DFT results

| crystal | space group | method | result |
|---|---|---|---|
| rhombohedral ordered K0.8Na0.2H | R-3m, rhombohedral | DFT (r2SCAN) | dNN(Na–H) 2.60 Å; dNN(K–H) 2.79 Å |
| orthorhombic Zr6PtZn5 | Immm, orthorhombic | DFT (r2SCAN) | dNN(Zr–Zn) 2.85 Å; dNN(Zr–Pt) 2.88 Å |
| hexagonal Y6RhTe2 | P-62m, hexagonal | r2SCAN+rVV10 | dNN(Y–Rh) 2.83 Å; dNN(Y–Te) 3.23 Å |
| tetragonal BaSc2Bi2 | I4/mmm, tetragonal | r2SCAN+rVV10 | dNN(Sc–Bi) 2.99 Å; dNN(Ba–Bi) 3.79 Å |